Calculated properties

Crystal  Space group  Case  Method  Remark  Result
homogeneous gas reaction RuO$_4$ + SiH$_4$ → RuO$_2$(SiH$_3$O)(OH) (addition route)  -  -  transition-state theory with Eckart tunneling on ωB97M-V//ωB97X-D3(BJ)  not checked against measurements; may be far slower at low pressure  base-10 logarithm of the high-pressure-limit probability of reaction per collision at 100 °C -7.9; base-10 logarithm of the high-pressure-limit probability of reaction per collision at 200 °C -6.9; base-10 logarithm of the high-pressure-limit probability of reaction per collision at 300 °C -6.2; base-10 logarithm of the high-pressure-limit probability of reaction per collision at 400 °C -5.7
gas-phase electron-impact dissociative ionization e + GeCl(OH)$_2$ → Ge(OH)$_2$⁺ + Cl + 2e  -  -  PBE0-D3(BJ)//ωB97X-D3(BJ)  not checked against measurements  0 K thermochemical limit for the reaction 11.55 eV
La$_2$B$_3$Cl  #187  relaxed using the r2SCAN functional  LAK + Boltzmann transport with a constant mean free path  the same calculation in r2SCAN missed its lab check; the mean Hall coefficient's sign depends on the scattering that is assumed  ordinary R$_H$ at 295 K (H ∥ a, low-field limit, negative if electron-like) -1.20 ×10⁻¹⁰ m³/C; low-field ordinary Hall coefficient R$_H$ at 295 K for B ∥ c -4.85 ×10⁻¹⁰ m³/C; ordinary Hall effect (OHE) coefficient averaged over orientations at 295 K (weak field, negative for electrons) -2.42 ×10⁻¹⁰ m³/C
AlN(0001) with every outermost Al atom capped, 75% by NH$_2$ and 25% by NH$_3$  -  reaction N-H* + Hf(MeCp)2Me(OMe) → N-Hf(MeCp)2Me* + MeOH (with that N pulled off the surface, so that the unit has no bond to the surface; Hf(MeCp)2Me(OMe) = methoxo(methyl)bis(methylcyclopentadienyl)hafnium), in-plane cell area 1.00 nm², pressure of the gas 10 Pa  transition-state theory on optB88-vdW//r2SCAN+rVV10  r2SCAN+rVV10 missed its lab check on sticking probabilities; a higher saddle may lie on the way; a product has no bond to the surface, and might desorb; the polar slab has an unscreened field; with estimated vibrations  log10(r$_{net}$ / s⁻¹) per site at 150 °C, competing reactions neglected -17.3; log10(r$_{net}$ / s⁻¹) per site at 250 °C, competing reactions neglected -14.3; log10(r$_{net}$ / s⁻¹) per site at 350 °C, competing reactions neglected -12.3; log10(r$_{net}$ / s⁻¹) per site at 450 °C, competing reactions neglected -10.8
β-Si$_3$N$_4$  -  substitutional phosphorus on the silicon site, μ$_{tot}$(q = +1) = 0 μB, μ$_{tot}$(q = 0) = 1 μB  DFT (r2SCAN)  one charge is never the lowest (negative U); from an extrapolated curve; such barriers missed their lab check, and real ones can be far lower  electron capture barrier E$_b$ (classical, CCD, initial charge state q = +1) 0.01 eV; non-radiative electron-capture barrier by Marcus theory, starting from charge state +1 0.06 eV; hole capture barrier from Marcus theory (initial charge state 0) 0.95 eV
the reaction CH2NH2* → CHNH2* + H* on Si-terminated NiSi2(111)  -  -  optB88-vdW//rev-vdW-DF2  the same calculation in rev-vdW-DF2 missed its lab check  activation barrier relative to the adsorbed reactant 1.30 eV
α-cristobalite SiO$_2$(101) with single silanols (one OH per surface Si) at 4.9 per nm²  -  reaction O-HfCl3* + OH → O-HfCl2(OH)* + Cl (ligand's substitution by a radical; following O-H* + HfCl4 → O-HfCl3* + HCl; the grafted Hf is bonded to one O and one OH of the surface), 1.63 nm² slab cell  r2SCAN+rVV10  -  change in zero-point energy from the separated reactants to the separated products 0.10 eV
B and Gd co-doped wurtzite AlN (12.5% and 12.5% of cation sites, respectively)  -  fully relaxed, single Al$_{36}$B$_6$Gd$_6$N$_{48}$ SQS, single domain  DFT (PBEsol)  not checked against measurements  piezoelectric stress coefficient e$_{33}$ 1.56 C m⁻²; piezoelectric stress coefficient e$_{31}$ -0.62 C m⁻²; piezoelectric stress coefficient e$_{15}$ -0.48 C m⁻²; effective piezoelectric stress coefficient e$_{31}$,f of a clamped film -1.33 C m⁻²
α-Al$_2$O$_3$  #167  substitutional tantalum on the aluminum site, defect charge of +2  DFT (r2SCAN)  -  avg. Bader charge (3 O sites, 1.9 Å from defect center) -1.45 e; avg. Bader charge (3 O sites, 2.0 Å from defect center) -1.53 e; Bader effective charge of an individual Al atom at a distance of 2.8 Å from the defect center 2.50 e; avg. Bader charge (3 Al sites, 2.9 Å from defect center) 2.51 e; avg. Bader charge (3 O sites, 3.2 Å from defect center) -1.67 e; avg. Bader charge (2 Al sites, 3.3 Å from defect center) 2.51 e
benzotriazole adsorbed on bare W(110)  -  not dissociated, surface concentration 0.88E14 cm-2  rev-vdW-DF2  -  minimum C-W distance between adsorbate C and surface W 2.21 angstrom
amorphous HfO$_2$ with 6.7 OH/nm²  -  reaction Hf(NMe2)4 → HfC8H24N4(H)* (in which the surface's O-H bond parts, with what it took from the surface in brackets; Hf(NMe2)4 = tetrakis(dimethylamido)hafnium) at a full inhibitor layer of pyrrole (bound by pyrrole + OH* → C4H4N* + H2O; 3.3 per nm²), less one molecule per cell,, in-plane cell area 1.19 nm², pressure of the gas 10 Pa  transition-state theory on optB88-vdW//r2SCAN+rVV10  not checked against measurements; from a constrained structure, not a true saddle; one patch of a glass that a learned potential made; with estimated vibrations  log10 of the surface reaction rate constant relative to the adsorbed state, k in s⁻¹, T = 250 °C 13.0
dissociation of adsorbed CH$_3$NCH$_2$ into adsorbed CH$_2$NCH$_2$ and H on Mo/N-terminated β-Mo$_2$N(001)  -  -  rev-vdW-DF2  -  transition-state C–H bond length for the bond being broken 1.56 angstrom; modulus of the imaginary harmonic frequency of the transition structure on a rigid slab 854 cm-1; net QTAIM charge on the adsorbate in the transition state -0.94 e; ZPE difference between transition state and initial state -0.13 eV